crystal	symmetry	case	theory	remark	result
ottemannite Sn$_2$S$_3$	-	-	HSE	-	calculated E$_g$^dir 1.331 eV
CsMgRhCl6	P312	-	HSE	-	calculated E$_g$^dir 3.629 eV
CaSn4Se3S2	Cm	-	sX-LDA	-	calculated E$_g$^dir 0.540 eV
RbO$_2$Cl	Cmcm, #63	applied [001]–[100] shear of +1.8%	r2SCAN+D4	-	calculated E$_g$^dir 3.424 eV
BiZn$_4$CsAs$_2$	P4/mmm, #123	uniaxial [001] strain of +1%	HSE	doubtful	calculated E$_g$^dir 0.204 eV
TaLaO$_4$	Cmc2$_1$, #36	-	HSE	-	calculated E$_g$^dir 5.187 eV
Ge$_6$STe$_5$	P$\bar{3}$m1, #164	-	HISS+SOC	-	calculated E$_g$^dir 0.350 eV
CaCsP	P4/nmm, #129	biaxially strained by +1% in the (001) plane	HSE	-	calculated E$_g$^dir 2.628 eV
ordered BaMg$_2$PSb$_{0.5}$As$_{0.5}$	I4mm, #107	-	DFT-LDA	-	calculated E$_g$^dir 0.975 eV
SnCdMgS$_3$	P3m1, #156	biaxially strained by +1% in the (11$\bar{2}$0) plane	HSE	-	calculated E$_g$^dir 1.806 eV; strain energy E$_s$ 1.583 meV per atom; mean biaxial stress (tension positive) 1.203 GPa
BaAs2P	C2/m	-	revTPSS	-	calculated E$_g$^dir 0.932 eV
GaYF$_6$	Fm$\bar{3}$m, #225	-	DD-r2SCANH	-	calculated E$_g$^dir 13.13 eV